Crystal  Space group  Theory  Remark  Volume [Å³/atom]
AlCu2GaS4  Fmm2  HSE06  -  18.7
ZrFe4SiGe  Cmmm  r2SCAN  doubtful  13.8
Ba2FeNbO6  Fm-3m  CHGNet 0.3.0 (machine-learned potential)  not the ground state  13.9
Pb2CN2BrCl  Cm  r2SCAN  -  22.6